DFT results

formula  space group  method  formation energy [eV atom⁻¹]
Al4AsSb3  I-42m  PBEsol  -0.18